[DFT (PBEsol)] antimony sulfide (Sb2S3), 2D form, uniaxial strain εxx = +0.8%, x ∥ shortest lattice vector: ionization energy = 5.39 eV
[PET-MAD-S 1.6 (machine-learned potential)] BaKP (No. 216), under biaxial strain of +2.4% in the (110) plane: energy relative to the unstrained cell = 5.569 meV/atom, mean in-plane stress, positive in tension = 1.002 GPa
[PET-OMat-S (machine-learned potential)] gadolinium trihydride (GdH3) (No. 194), under biaxial strain of -2% in the (0001) plane: energy relative to the unstrained cell = 6.313 meV/atom, mean in-plane stress, positive in tension = -5.246 GPa
[mBEEF] Co2TiAs2 (No. 164): density of states within about 0.2 eV of the Fermi level = 0.685 states/eV per atom
[DFT (r2SCAN)] LiGeP (No. 186): density = 3.277 g/cm³, mean distance to the nearest neighbour = 2.506 Å, lattice constant a = 3.579 Å, mean distance from the Li site to its 6 nearest neighbours = 2.827 Å
[DFT-LDA] W6Mo (No. 12): density of states within about 0.2 eV of the Fermi level = 0.507 states/eV per atom
[DFT (PBEsol)] ZnCd3S3Se (No. 160), using the Pb3ZnS3Se cell parameters (remark: doubtful: the gap is so narrow that the bands may be crossed or inverted): calculated smallest direct gap = 0.126 eV
[WC] AlSrBa2O (No. 123): density of states within about 0.2 eV of the Fermi level = 0.750 states/eV per atom